First-principles data

| compound | symmetry | theory | remark | average electron effective mass [mₑ] |
|---|---|---|---|---|
| AgZnVO4 | I-4 | WC | doubtful | 0.83 |
| CuAuCdGeS3Te | P1 | r2SCAN | - | 0.24 |
| Zr2Rh2AsP | P-4m2 | PBEsol | doubtful | 0.38 |
| Sr3ZnO4 | Cmmm | rMGGAC | - | 0.35 |
| In7P2As2Sb3 | I-4m2 | HSE06 | doubtful: the gap is so narrow that the bands may be inverted | 0.02 |
| Li2TlAsO4 | I-42m | r2SCAN | - | 0.78 |
| Ti2Pt2S6TeSe | Cm | r2SCAN+D3(BJ) | doubtful: the gap is so narrow that the bands may be inverted | 0.56 |
| Cu2ScAlCl8 | C2 | r2SCAN+D3(BJ) | doubtful | 5.83 |